{"formula": "amorphous Sn59Al27In14 oxide", "xc": "r²SCAN with HSE06's shift", "remark": "a learned potential made the glass", "n at 633 nm": 1.979}
{"formula": "amorphous BCN:H (40 at.% B, 23 at.% C, 10 at.% N and 27 at.% H, ρ = 1.783 g/cm³)", "xc": "r²SCAN with HSE06's shift", "remark": "a learned potential made the glass; this method failed a lab check: refractive index", "n at 633 nm": 2.342}